formula  system  functional  remark  Gibbs energy barrier at 25 °C (largest rise from the reactants or any minimum reached first) [kJ/mol]
HF attack on a SiF3-OSi(OH)3 cluster representing SiO2 with Si–O bond rupture in aqueous medium  2 further explicit waters, etchant at 1 mol/L, an alternative to the lowest path found, associative path  PBE0-D3(BJ)/SMD//B3LYP-D4  this method missed its lab check  50.4
silicon nitride wet-etch step in which aqueous HF with HCl breaks the Si-N bond of the model cluster Si(NH2)2(OH)-N(SiH3)2  3 further explicit waters, etchant at 1 mol/L, its parts already together, an alternative to the lowest path found, associative path  ωB97M-V/SMD//B3LYP-D4  this method missed its lab check; ωB97M-V's Si-N barriers are far below those from measured etch rates  59.1